| Formula | Case | Method | Remark | Result |
|---|---|---|---|---|
| C substituting for Si at the coincidence interface of Pnma NiSi(010) with two sheets of graphene | one solute atom per 1.13 nm², matched at 4:21 surface cells, rotated by 12.6°, graphene strained by 2.4% and 1% | RPBE+D4 | not checked against measurements; an idealized interface, with no sites tried inside the graphene; a lower, rearranged form isn't counted; the solute relaxes over 1 Å off that site | segregation energy from a substitutional site in bulk NiSi (negative if bound) (most stable site) -1.54 eV |
| Zn substituting for Ni at the (011) twin boundary in MnP-type NiSi | substituting on the most open Ni site, one solute atom per 0.66 nm² | r²SCAN | not checked against measurements | segregation energy from a substitutional site in bulk NiSi (negative if bound) -0.59 eV |
| As-on-Si substitution at the coincidence heterointerface of Pnma NiSi(010) and WC-prototype TaN(0001) with Ta termination | substituting on the most compressed Si site, one solute atom per 1.42 nm², matched at 5:19 surface cells, rotated by 7.4°, TaN strained by 3.5% and -3% | r²SCAN | not checked against measurements; an idealized interface, with no sites tried inside the TaN | segregation energy from a substitutional site in bulk NiSi (negative if bound) 0.18 eV |